Calculated properties

When Sb on Zr's site in monoclinic ZrO2 (P21/c) (in its lowest form at each charge) is calculated with r2SCAN (remark: not checked against measurements), the lowest principal elastic dipole moment at charge -1 and E_F = E_v (positive sign: defect expands the lattice) is 10.0 eV, the P_2 (principal elastic dipole components ordered P_1 ≤ P_2 ≤ P_3, positive = expansive), q = -1, E_F = E_VBM is 10.9 eV and the highest elastic dipole principal value for the defect with charge -1, Fermi level at the top of the valence band (expansion positive) is 15.4 eV.
We ran scalar-relativistic PBE0 on the Ge + Pt system (two neutral atoms in free space) (lowest electronic state found, head-on collision, by centre-of-mass energy) (remark: not checked against measurements; lacks spin-orbit coupling, which matters here) and found that its minimum internuclear distance at a collision energy of 1 eV is 1.705 Å, its minimum internuclear distance at a collision energy of 3 eV is 1.657 Å, its minimum internuclear distance at a collision energy of 10 eV is 1.542 Å, its minimum internuclear distance at a collision energy of 30 eV is 1.372 Å, its minimum internuclear distance at a collision energy of 100 eV is 1.140 Å and its minimum internuclear distance at a collision energy of 300 eV is 0.908 Å.
When a Ga atom (bonded to 6 O; to 5 O without the defect; 2.49 Å from the defect) at interstitial H (charge -1; as a hydroxyl; nearest metals Ga at 2.4 Å, Ga at 2.5 Å, Zn at 2.5 Å, Zn at 2.7 Å and In at 2.9 Å) in low-density a-InGaZnO₄ (ρ = 5.53 g/cm³) is calculated with r2SCAN (remark: not checked against measurements; a learned potential made the glass; metals trap two of the electrons, and in HSE06 such forms are almost never as stable as charge +1; includes a lasting rearrangement of the glass; without the cell's charged background, about 0.2 eV higher per unit of positive charge; with the core hole its sign may differ), the initial-state Ga 1s binding energy relative to the average for gallium in the defect-free film is 0.49 eV and the Ga 1s binding energy shift without final-state effects, relative to the same atom in the absence of the defect is -0.03 eV.
We ran HSE06 on r2SCAN geometries on an O atom (bonded to 3 In and 1 Zn; 3.91 Å from the defect) at interstitial H (charge -1; as H on metal; nearest metals In at 1.9 Å, In at 1.9 Å, Ga at 2.7 Å, Zn at 3.0 Å and Zn at 3.0 Å) in amorphous indium gallium zinc oxide with an atomic ratio of In:Ga:Zn = 3:1:1 (remark: such values missed their lab check; a learned potential made the glass; usually not the lowest form at this charge; includes a lasting rearrangement of the glass) and found that its ¹⁷O quadrupole coupling constant (C_Q) is 2.53 MHz.
When the gas-phase reaction Ti(NEt2)4 + SiH4 → TiH(NEt2)3 + SiH3(NEt2) is calculated with ωB97M-V//PBE0-D3(BJ) (remark: not checked against measurements), the reaction enthalpy ΔH_r at T = 298 K is 43.5 kJ mol⁻¹, the Gibbs energy change on reaction at 298 K and 1 bar is 28 kJ mol⁻¹, the Gibbs energy change on reaction at 500 K and 1 bar is 18 kJ mol⁻¹ and the Gibbs energy change on reaction at 700 K and 1 bar is 8 kJ mol⁻¹.
When the gas-phase reaction ZrCp2Me2 + H2O → ZrCp2Me(OH) + CH4 is calculated with transition-state theory on CCSD(T)//PBE0-D3(BJ) (remark: not checked against measurements; the barrier from the reactants' complex may be much higher), the lg(k′/s⁻¹) at 200 °C and 100 Pa coreactant partial pressure, pseudo-first-order is -1.4, the lg(k′/s⁻¹) at 300 °C and 100 Pa coreactant partial pressure, pseudo-first-order is -0.9 and the lg(k′/s⁻¹) at 400 °C and 100 Pa coreactant partial pressure, pseudo-first-order is -0.5.
When the reaction MoF6 → MoF5* + F* on clean (111) facet of Pt (1.07 nm² cell) is calculated with RPBE//r2SCAN+rVV10 (remark: not checked against measurements; its electronic state is in doubt), the reaction energy with the products still adsorbed, referenced to the separated reactants is 1.50 eV.
We ran HSE06 on Ca1 In1 (I4/mmm, No. 139) (r2SCAN structure) and found that its average Fermi velocity is 7.94 ×10⁵ m/s.
We ran r2SCAN on an O atom (bonded to 3 In; 2.87 Å from the defect) at interstitial H (charge -1; as H on metal; nearest metals In at 1.9 Å, In at 2.2 Å, In at 2.5 Å, In at 3.4 Å and In at 3.6 Å) in amorphous indium gallium zinc oxide with an atomic ratio of In:Ga:Zn = 10:1:1 (remark: such values missed their lab check; a learned potential made the glass; usually not the lowest form at this charge; includes a lasting rearrangement of the glass) and found that its ¹⁷O quadrupole coupling constant (C_Q) is 5.68 MHz and its asymmetry parameter η of the electric field gradient tensor is 0.37.
When N on O's site in amorphous In-Zn oxide (In:Zn = 1:5) (at an O site originally bonded to Zn at 1.94 Å, In at 2.09 Å, In at 2.25 Å, Fermi level at the conduction band minimum, against ½N2 and ½O2) is calculated with HISS (remark: a learned potential made the glass; not checked against measurements, and a related check on crystals missed; a single hole may be bound too weakly; one site in one model; may include the glass's own relaxation), the defect formation energy, q = 0 is 4.81 eV.
We ran HSE06 on a substitutional carbon impurity at the silicon site complexed with a substitutional phosphorus impurity at the silicon site (CSi–PSi) in β-Si₃N₄ (in its lowest form at each charge) (remark: the supercell may bias an open shell's anisotropy; not checked against measurements) and found that its lowest eigenvalue of the elastic dipole tensor in charge state 0 (positive for lattice expansion) is -19.4 eV, its intermediate principal elastic dipole component, charge 0 (sign convention: positive = expansive) is -15.8 eV and its largest principal value of the elastic dipole tensor in charge state 0 (positive for lattice expansion) is 0.4 eV.
When a freestanding (110)-oriented monoclinic HfO₂ (P21/c) thin film with a thickness of 8 cation layers (with 4 H2O taken up on each face per 38 Å² cell) is calculated with r2SCAN+rVV10 (remark: this method missed its lab check), the surface energy (mean of both faces, relative to the crystal and free H2O at 0 K) is -0.7 J/m^2 and the ΔE_ads per H₂O vs. the bare slab (exothermic if negative) is -1.511 eV.
When the reaction of aqueous HF with Ga(OH)₂(H₂O)-OSn(OH)₃ (a model cluster for oxides of In, Ga, Zn or Sn, including IGZO and ITO) that breaks the Ga-O bond (3 further explicit waters, etchant at 1 mol/L, a path on which the metal first binds the new group) is calculated with PBE0-D3(BJ)/SMD//B3LYP-D4 (remark: this method missed its lab check; the metal has fewer neighbors than in many solids, so may react far more easily than its film; the metal may hold too few waters; ωB97M-V's barriers on metals are below measured ones; forms with a further bridge, which can be much lower, were left out), the Gibbs free energy barrier at 25 °C (largest rise from the reactants or any preceding minimum) is 43.1 kJ mol⁻¹ and the log10 k (Eyring, per bond, k in s⁻¹, 25 °C, 1 M etchant) is 5.2.
We ran LDA on wurtzite-type Al₀.₇₅Sc₀.₂₅N with gallium substituted on 8.33% of the cation sites ((0001) film at -2% biaxial strain, one quasi-random Al32Sc12Ga4N48 cell) (remark: not checked against measurements) and found that its a is 3.140 Å and its c lattice parameter is 5.078 Å.
We ran r2SCAN on rescaled PBEsol geometries on (0001) cleavage with Mg replacing Co atoms at the fracture plane in Co (P6₃/mmc, No. 194) (4.78 Mg per nm² or 1 per 4 primitive cells of the plane, neutral cell, cut between atomic planes 1.98 Å apart) (remark: not checked against measurements) and found that its energy per unit cross-sectional area to cleave into two relaxed surfaces is 3.19 J/m^2.
When the reaction Cu(dmap)2* → Cu(dmap)* + dmap* on Al-terminated θ-CuAl2(001) precovered with 1.6 dmap per nm² (1.83 nm² cell, dmap: 1-dimethylamino-2-propoxide) is calculated with harmonic transition-state theory on RPBE//rev-vdW-DF2 (remark: the surface itself rearranges; the layer rearranges into a higher form than its reference, and a lower one may exist; the barrier may be far too high, as the top wasn't joined to the reactant; no saddle, as the path falls straight to the products; may be too fast, as any rise to the separated fragments isn't counted), the log10 of the reactive sticking probability at 300 °C, assuming no blocking by the layer is -15.4.
We ran ωB97M-V//ωB97X-D3(BJ) on the dissociative attachment process e + CoH₂Cl → H⁻ + CoHCl in the gas phase (remark: not checked against measurements; unsure, as CCSD(T) disagrees; a ground state's spin is unsure; a species has a lower, rearranged form) and found that its 0 K thermochemical threshold energy is -0.07 eV.
We ran HISS on a Si dangling bond (backed by two Si and one Ge, a model of the Pb1 centre) near the interface of SiO₂ on Si₀.₇₅Ge₀.₂₅(001) coherently strained to Si (1.0 Å into the Si0.75Ge0.25 from interface 1, total charge 0, reaction: Si• + HF → Si-F + H) (remark: one path at one site in one model; an end point may not be fully relaxed; the path dips below its start; not checked against measurements) and found that its formation energy of the initial state from the neutral dangling bond and gas-phase HF is -0.12 eV.
We ran r2SCAN-D4//ωB97X-D3(BJ) on the reactant complex of the gas-phase oxidative addition Ru(chd)(CO)2 + HCl → RuH(chd)Cl(CO)2 (singlet; chd: 1,3-cyclohexadiene) (remark: not checked against measurements) and found that its relative enthalpy ΔH at 298 K (isolated reactants taken as zero) is -39.2 kJ mol⁻¹.
We ran r2SCAN on an O atom (bonded to 1 In and 3 Zn; 3.79 Å from the defect) at interstitial H (charge -1; as a hydroxyl; nearest metals Zn at 2.2 Å, Zn at 2.7 Å, In at 2.7 Å, Zn at 2.7 Å and Zn at 2.8 Å) in amorphous indium gallium zinc oxide with an atomic ratio of In:Ga:Zn = 1:1:4 (remark: not checked against measurements; a learned potential made the glass; it may ionize in a larger cell; metals trap two of the electrons, and in HSE06 such forms are almost never as stable as charge +1; without the cell's charged background, about 0.2 eV higher per unit of positive charge; with the core hole its sign may differ) and found that its initial-state O 1s binding energy relative to the average for oxygen in the defect-free film is -0.18 eV and its O 1s binding energy shift without final-state effects, relative to the same atom in the absence of the defect is -0.28 eV.
When the aqueous cleavage of the Ge-Ge bond of GeH3-GeH3 (a cluster model of germanium) by HF (3 further explicit waters, etchant at 1 mol/L, direct path with no adduct) is calculated with PBE0-D3(BJ)/SMD//B3LYP-D4 (remark: this method missed its lab check; a structure keeps a stray imaginary mode), the ΔG_PC relative to isolated reactants (T = 25 °C) is 43.5 kJ mol⁻¹.
When an O atom (bonded to 2 In and 2 Zn; 3.33 Å from the defect) at an O vacancy (charge 0; the missing O was bonded to 3 In and 1 Zn; nearest metals Zn at 1.7 Å, In at 1.8 Å, In at 2.2 Å, In at 2.6 Å and Zn at 3.5 Å) in amorphous In-Ga-Zn oxide (In:Ga:Zn = 2:1:1) is calculated with r2SCAN (remark: such values missed their lab check; a learned potential made the glass), the ¹⁷O quadrupole coupling constant (C_Q) is -2.33 MHz and the asymmetry parameter η of the electric field gradient tensor is 0.74.
We ran HSE06 on r2SCAN geometries on an O atom (bonded to 3 In and 1 Ga; 3.87 Å from the defect) at an O vacancy holding two H (charge 0; as two H on metals; the missing O was bonded to 1 In and 2 Ga; nearest metals Ga at 1.9 Å, Ga at 2.0 Å, In at 2.3 Å, In at 3.2 Å and Ga at 3.2 Å) in amorphous In-Ga mixed oxide with a molar In-to-Ga ratio of 3:1 (remark: such values missed their lab check; a learned potential made the glass) and found that its ¹⁷O quadrupole coupling constant (C_Q) is -2.24 MHz.
When the HCOF⁺ + F + 2e⁻ channel in electron ionization of gaseous CHF₂O (parent molecule: difluoromethoxy radical) is calculated with CCSD(T)//ωB97X-D3(BJ) (remark: not checked against measurements), the 0 K thermochemical threshold energy is 13.35 eV.
When a lone H ad-atom on Ti(0001) is calculated with RPBE (remark: the same calculation in r2SCAN+rVV10 missed its lab check on barriers), the adatom migration barrier for hopping in the most favorable direction is 0.245 eV.
We ran LAK on r2SCAN geometries on an H atom (of a hydroxyl; nearest O at 0.969 and 2.32 Å; its O has Ga at 2.15 Å (which has 5 O), In at 2.19 Å (6 O), In at 2.27 Å (3 O)) at interstitial H (charge -1; as a hydroxyl; nearest metals In at 2.6 Å, Ga at 2.6 Å, In at 2.6 Å, Ga at 2.9 Å and Ga at 3.3 Å) in amorphous indium gallium zinc oxide with an atomic ratio of In:Ga:Zn = 1:2:1 (remark: such values missed their lab check, which had only other elements; a learned potential made the glass; metals trap two of the electrons, and in HSE06 such forms are almost never as stable as charge +1; includes a lasting rearrangement of the glass) and found that its ²H quadrupole coupling constant C_Q is 0.288 MHz and its asymmetry parameter η of the electric field gradient tensor is 0.01.
When the gas-phase dissociative ionization e⁻ + HfCl(NMe2) → Hf(NMe2)⁺ + Cl + 2 e⁻ is calculated with ωB97M-V//ωB97X-D3(BJ) (remark: not checked against measurements; the spin-orbit correction may lower a closed shell slightly too much), the 0 K thermochemical threshold energy is 11.13 eV.
When a substitutional platinum impurity at the gallium site (PtGa) in wurtzite GaN (P6₃mc, No. 186) (charge 0, spin 3/2, about C3v symmetry, nucleus: Ga with 4 N at 1.93 to 1.95 Å, 3.21 Å from the atom with the most spin, mean of 6 alike) is calculated with r2SCAN on HSE06 geometries, the ⁶⁹Ga quadrupole coupling constant is -4.51 MHz and the spin density integrated over the atom's Voronoi cell is 0.009 electrons.
When the surface reaction H₂O_ad → OH_ad + H_ad on Si-terminated MoSi₂(112) (tetragonal phase) in the presence of 12.1 coadsorbed O per nm² (1.24 nm² cell) is calculated with r2SCAN+rVV10//rev-vdW-DF2 (remark: the same calculation in rev-vdW-DF2 missed its lab check on clean surfaces' barriers; the surface itself rearranges; the layer rearranges into a higher form than its reference, and a lower one may exist; the layer has a lower arrangement that the search missed; may include a further rebuilding of the surface), the transition-state energy relative to the separately adsorbed products is 1.83 eV.
When SiO2 (P3121) (α-quartz structure, in hydrostatic tension) is calculated with r2SCAN, the elastic strain energy per atom at an average linear strain of 0.8% is 0.8 meV/atom, the elastic strain energy per atom at an average linear strain of 2% is 4.9 meV/atom, the elastic strain energy per atom at an average linear strain of 3% is 10.7 meV/atom, the elastic strain energy per atom at an average linear strain of 3.5% is 14.2 meV/atom and the elastic strain energy per atom at an average linear strain of 3.8% is 16.5 meV/atom.
We ran r2SCAN+rVV10 on the reaction GeH4 → GeH3* + H* (dissociative adsorption) on bare Rh(111) facet (0.99 nm² cell) (remark: other bonds change too; r2SCAN+rVV10's magnetism here may be an artefact) and found that its zero-point correction to ΔE_rxn, from the separated reactants to the product is -0.10 eV.
We ran ωB97M-V//ωB97X-D3(BJ) on the gas-phase dissociative ionization e⁻ + GeH3(NEt2) → GeH3⁺ + NEt2 + 2 e⁻ (remark: not checked against measurements) and found that its 0 K thermochemical threshold energy is 10.82 eV.